Q: What does DD-PBE0 on HSE06 geometries give for Ca on Y's site next to N on O's site in cubic Y2O3 (space group Ia-3) (charge -1, spin 1/2, on the Y site with 6 O at a mean 2.28 Å, about C1 symmetry, nucleus: Y with 1 N at 2.27 Å and 5 O at 2.27 to 2.33 Å, 2.27 Å from the atom with the most spin) (remark: the isotropic part lacks core polarization)?
A: The isotropic hyperfine constant a of yttrium-89 is 8.95 MHz and the ⁸⁹Y dipolar hyperfine coupling constant T (A∥ = A_iso + 2T) is -0.35 MHz.